{"compound": "BN", "space_group": "F-43m", "system": "C on N's site next to a vacancy of B, charge 0, spin 1, about C3v symmetry, nucleus: B with 4 N at 1.53 to 1.58 Å, 1.53 Å from the atom with the most spin, mean of 6 alike", "method": "HSE06", "remark": "the sign means little, as η is near 1", "boron-11 quadrupole coupling constant (QCC) [MHz]": 0.29, "EFG asymmetry parameter η": 0.90}